| Crystal | Symmetry | Case | Functional | V/N [Å^3/atom] |
|---|---|---|---|---|
| Rb2K2AgAuP2 | Pm, No. 6 | -1.5% biaxial strain in the (010) plane | hybrid DFT (HSE06) | 29.7 |
| Ta4IrCu3 | Pmmm, No. 47 | - | SevenNet-0 (machine-learned potential) | 15.3 |
| Ba5Sb2OSe | P4/mmm | - | DFT (r2SCAN) | 37.3 |
| BaCaMg4Bi4 | Cmme | - | DFT (r2SCAN) | 31.1 |